Computed values

orthorhombic Zn3K2SiAs4 (space group C222)
functional: r2SCAN meta-GGA
lattice thermal conductivity along the most conductive direction at room temperature (BTE, r2SCAN): 1.79 W m⁻¹ K⁻¹
ratio of polycrystalline to single-crystal lattice thermal conductivity for 50 nm grains at room temperature in r2SCAN: 76.8 %

ilmenite-type ZnGeO3 (space group R-3)
functional: r2SCAN meta-GGA
lattice thermal conductivity along the most conductive direction at room temperature (BTE, r2SCAN): 10.66 W m⁻¹ K⁻¹